Calculated properties

At the SCAN level, AlO8ScV2 (space group I-4m2, No. 119) (remark: doubtful: it includes the strain energy of another functional's geometry) shows an energy of mixing ΔE_mix (reference states: ScVO4 and AlVO4, both in space group I41/amd) of 76.97 meV atom⁻¹.